Computed values

According to HISS, oxygen-vacancy–nitrogen complex near the interface of an amorphous SiO2 film on amorphous InGaZnO4 (a-InGaZnO4 side of interface 1, d = 3.3 Å) (remark: one site in one model; the glass itself may hold the carrier; includes a wider rearrangement of the stack; its depth differs with its charge; the same calculation in HSE06 missed its lab check) has a transition level above valence band of amorphous InGaZnO4 (+1/-1) of 2.66 eV.
At the TASK level, oxygen-vacancy–nitrogen complex near the interface of an amorphous Al2O3 film on amorphous InGaZnO4 (a-InGaZnO4 side of interface 2, d = 2.5 Å) (remark: one site in one model; a metastable level in HSE06; includes a wider rearrangement of the stack; the same calculation in HSE06 missed its lab check) shows a transition level above valence band of amorphous InGaZnO4 (+2/+1) of 1.33 eV and a transition level above valence band of amorphous InGaZnO4 (+1/0) of 1.13 eV.